Simulation summary

Ba3Bi4Pd4 in Pmmm; r2SCAN+rVV10; σ_abs/V for a small spherical nanoparticle in water at λ = 400–700 nm: 18 μm²/μm³; σ_abs/V for a small spherical nanoparticle in water at λ = 700–1350 nm: 8.1 μm²/μm³
Cu2RhZn4 in Cmmm; r²SCAN; σ_abs/V for a small spherical nanoparticle in water at λ = 400–700 nm: 21 μm²/μm³; σ_abs/V for a small spherical nanoparticle in water at λ = 700–1350 nm: 3.3 μm²/μm³
Ag4AuGa3Sr2 in P-4m2; r²SCAN; σ_abs/V for a small spherical nanoparticle in water at λ = 400–700 nm: 32 μm²/μm³; σ_abs/V for a small spherical nanoparticle in water at λ = 700–1350 nm: 3.5 μm²/μm³
Ru3Pt5 in P4/mmm; r²SCAN; σ_abs/V for a small spherical nanoparticle in water at λ = 400–700 nm: 8.0 μm²/μm³; σ_abs/V for a small spherical nanoparticle in water at λ = 700–1350 nm: 1.7 μm²/μm³